{"formula": "α-cristobalite SiO2(101) with a single-silanol density of 4.9 nm⁻²", "case": "reaction O-H* + ZrCp(NMe2)3 → O-Zr(NMe2)3* + CpH (first ligand exchange), simulation box cross-sectional area: 1.63 nm2", "xc": "RPBE//r²SCAN+rVV10", "remark": "r2SCAN+rVV10 missed its lab check on barriers; a barrierless path may exist; a higher saddle may lie on the way", "E_act (adsorbed reactants → TS) [eV]": 1.18, "barrier height measured from the separated reactants [eV]": 1.52}